DFT results

a-In–Ga–Zn–O with cation ratio In:Ga:Zn = 4:2:3, In atom (bonded to 6 O at 2.13 to 2.35 Å), defect-free, melt-quenched sample 5
functional: r2SCAN with semicore states
remark: such values missed their lab check, which had only other elements; a learned potential made the glass
C_Q(¹¹⁵In): -158 MHz

a-In–Ga–Zn–O with cation ratio In:Ga:Zn = 4:1:1, In atom (with a share of the trapped electrons; neighbours O at 2.04, 2.14, 2.17 and 2.21 Å; nearest metal In at 3.14 Å; 1.96 Å from the defect) at an O vacancy (charge 0; the missing O was bonded to 4 In; nearest metals In at 1.6 Å, In at 2.0 Å, In at 2.2 Å, In at 2.6 Å and Ga at 3.7 Å)
functional: r²SCAN
remark: such values missed their lab check, which had only other elements; a learned potential made the glass; it may ionize in a larger cell
C_Q(¹¹⁵In): -287 MHz
EFG tensor asymmetry: 0.03

a-In–Ga–Zn–O with cation ratio In:Ga:Zn = 2:2:1, In atom (with a share of the trapped electrons; neighbours O at 2.15, 2.18, 2.27, 2.31 and 2.39 Å; nearest metal In at 2.83 Å; 2.74 Å from the defect) at interstitial H (charge -1; as a hydroxyl; nearest metals Ga at 2.4 Å, In at 2.6 Å, In at 2.7 Å, In at 3.2 Å and In at 3.2 Å)
functional: LAK on r2SCAN geometries
remark: such values missed their lab check, which had only other elements; a learned potential made the glass; metals trap two of the electrons, and in HSE06 such forms are almost never as stable as charge +1; includes a lasting rearrangement of the glass
C_Q(¹¹⁵In): -272 MHz
EFG tensor asymmetry: 0.27

amorphous In-Ga-Zn oxide (In:Ga:Zn = 3:1:1), In atom (bonded to 4 O and 1 H; to 5 O without the defect; 1.77 Å from the defect) at an O vacancy holding one H (charge -1; as H on metal; the missing O was bonded to 3 In; nearest metals In at 1.8 Å, In at 1.9 Å, In at 2.1 Å, Ga at 3.5 Å and In at 3.7 Å)
functional: HSE06 on r2SCAN geometries
remark: such values missed their lab check, which had only other elements; a learned potential made the glass; it may ionize in a larger cell; metals trap two of the electrons, and in HSE06 such forms are almost never as stable as charge +1
C_Q(¹¹⁵In): 84 MHz

amorphous In-Ga-Zn oxide (In:Ga:Zn = 5:1:3), In atom (bonded to 5 O at 2.03 to 2.22 Å), defect-free, quenched sample 2
functional: HSE06 on r2SCAN geometries
remark: such values missed their lab check, which had only other elements; a learned potential made the glass
C_Q(¹¹⁵In): -227 MHz

a-In–Ga–Zn–O with cation ratio In:Ga:Zn = 3:1:2, In atom (bonded to 6 O; 3.56 Å from the defect) at an O vacancy (charge 0; the missing O was bonded to 3 In and 1 Zn; nearest metals Zn at 1.5 Å, In at 2.0 Å, In at 2.4 Å, In at 2.7 Å and In at 3.4 Å)
functional: HSE06 on r2SCAN geometries
remark: such values missed their lab check, which had only other elements; a learned potential made the glass; includes a lasting rearrangement of the glass
C_Q(¹¹⁵In): -95 MHz

In-Ga-O in the amorphous phase (In:Ga at. ratio 3:1), In atom (bonded to 6 O at 2.11 to 2.50 Å), defect-free, melt-quenched sample 3
functional: HSE06 on r2SCAN geometries
remark: such values missed their lab check, which had only other elements; a learned potential made the glass
C_Q(¹¹⁵In): 236 MHz

amorphous InGaZnO4 with a low mass density of 5.24 g cm⁻³, In atom (bonded to 5 O; 3.79 Å from the defect) at interstitial H (charge -1; as a hydroxyl; nearest metals In at 2.6 Å, In at 2.6 Å, Ga at 2.7 Å, Ga at 2.8 Å and In at 2.8 Å)
functional: LAK on r2SCAN geometries
remark: such values missed their lab check, which had only other elements; a learned potential made the glass; metals trap two of the electrons, and in HSE06 such forms are almost never as stable as charge +1
C_Q(¹¹⁵In): 218 MHz

a-In–Ga–Zn–O with cation ratio In:Ga:Zn = 3:2:1, In atom (bonded to 6 O; 2.61 Å from the defect) at interstitial H (charge +1; as a hydroxyl; nearest metals Zn at 2.4 Å, Ga at 2.5 Å, In at 2.6 Å, In at 2.9 Å and Ga at 3.0 Å)
functional: r²SCAN
remark: such values missed their lab check, which had only other elements; a learned potential made the glass
C_Q(¹¹⁵In): -144 MHz
EFG tensor asymmetry: 0.76

a-In–Ga–Zn–O with cation ratio In:Ga:Zn = 1:1:4, In atom (bonded to 5 O; 3.75 Å from the defect) at interstitial H (charge -1; as a hydroxyl; nearest metals Zn at 2.3 Å, In at 2.6 Å, Ga at 2.7 Å, In at 2.8 Å and Ga at 2.8 Å)
functional: LAK on r2SCAN geometries
remark: such values missed their lab check, which had only other elements; a learned potential made the glass; it may ionize in a larger cell; metals trap two of the electrons, and in HSE06 such forms are almost never as stable as charge +1
C_Q(¹¹⁵In): -221 MHz

In-Zn-O in the amorphous phase (In:Zn at. ratio 1:3), In atom (bonded to 5 O; 3.83 Å from the defect) at an O vacancy holding one H (charge +1; as H on metal; the missing O was bonded to 2 In and 2 Zn; nearest metals In at 2.1 Å, Zn at 2.2 Å, In at 2.5 Å, Zn at 2.7 Å and Zn at 2.7 Å)
functional: LAK on r2SCAN geometries
remark: such values missed their lab check, which had only other elements; a learned potential made the glass
C_Q(¹¹⁵In): 212 MHz

amorphous In-Zn oxide (In:Zn = 5:1), In atom (with a share of the trapped electrons; neighbours O at 2.09, 2.24, 2.30, 2.35 and 2.61 Å; nearest metal In at 2.83 Å; 2.66 Å from the defect) at interstitial H (charge -1; as a hydroxyl; nearest metals In at 2.4 Å, In at 2.7 Å, In at 2.7 Å, In at 2.7 Å and In at 2.8 Å)
functional: LAK on r2SCAN geometries
remark: such values missed their lab check, which had only other elements; a learned potential made the glass; it may ionize in a larger cell; metals trap two of the electrons, and in HSE06 such forms are almost never as stable as charge +1
C_Q(¹¹⁵In): -326 MHz
EFG tensor asymmetry: 0.60